Calculated properties

Task: estimate the GGA-PBEsol result for the (100) face of ordered Cd0.2Hg0.8S [Imm2] (4.2 Å thick film).
Answer: electron affinity χ 4.23 eV

Q: What does GGA-PBE give for a Cd substitutional on Ga (CdGa) in Sc2InGaO6 [R3] (on 1 of 4 sublattice sites)?
A: The net μ_spin per cell is 1 μB and the maximum local spin moment is 0.118 μB.